DFT-PBEsol predicts that ordered In$_{0.5}$Al$_{0.5}$O (No. 166) has a G-modulus of 95 GPa and a Young's modulus of 238 GPa.

DFT-r2SCAN gives ZrCuSn (No. 62) a Wulff shape elongation of 1.01, a flatness of the Wulff polyhedron of 1.038, a proportion of the equilibrium particle surface occupied by the dominant facet type of 33 %, a ⟨γ⟩_Wulff of 1.46 J m-2, a formation energy of a 5-nanometer particle of -0.219 eV atom⁻¹ and an equilibrium morphology sphericity of 0.95.

DFT-r2SCAN predicts that a (1 0 0)-oriented surface of GaCrO$_{3}$ (No. 15) has a γ$_{surf}$ of 1.26 J m-2.

r2SCAN+rVV10 predicts that the neutral O vacancy ($\mathrm{V_{O}}$) in Tl$_{3}$AsO$_{4}$ (thallium(I) arsenate) (No. 173) (μ_O at the O-rich limit) has a defect formation enthalpy ΔH$_{f}$ of 2.55 eV.

DFT-r2SCAN predicts that Lu$_{2}$H$_{3}$ (No. 132) has a net magnetization of 0.00 μ_B/atom.

r2SCAN+rVV10 predicts that Cu2HgSnTe2Se2 (Fmm2) has a theoretical density of 6.61 g/cm³, a formation energy with respect to competing phases of 32 meV per atom and a cohesive energy per atom of 3.09 eV atom⁻¹.

DFT-HSE06 predicts that NaInW$_{2}$O$_{8}$ (sodium indium tungstate) (No. 13) has a computed bandgap energy of 4.80 eV.

DFT-HSE06 predicts that LiTbO2 (Pnma) (remark: 4f moments left out) has a net magnetization of 0.00 μ_B/atom.

RPBE predicts that the (001) surface of SrCaAg2 (Pmma) has an E$_{ad}$ of H using RPBE of -0.16 eV, a ΔE$_{ads}$(CO) at the RPBE level of -0.42 eV and a RPBE-calculated ΔE$_{ads}$(H) − ΔE$_{ads}$(CO) of 0.26 eV.

r2SCAN with independent particles and HSE06's gap gives ilmenite-type LiNbO3 (R-3) (gap: HSE06, wavelength: 589, thickness: 500) a spread of the absorption onset energy E$_{onset}$ between polarisations of 0.12 eV, an α(589 nm) of 0.00 per μm, a photovoltaic efficiency limit for an absorber thickness of 500 nm of 0.0 %, an ε$_{∞}$ (IPA) of 4.24 and a ν$_{d}$ of 31.9. As measured, LiNbO3 (R3c) has an electronic permittivity of 4.5 (single crystal, at 1060 nm, square of refractive index at 1.06 um).

DFT-r2SCAN gives half-Heusler YAuPb a net magnetization of 0.00 μ_B/atom.

DFT-r2SCAN predicts that MnAm$_{2}$N$_{3}$ (No. 71) has a G-modulus of 98 GPa and a Young's modulus of 245 GPa.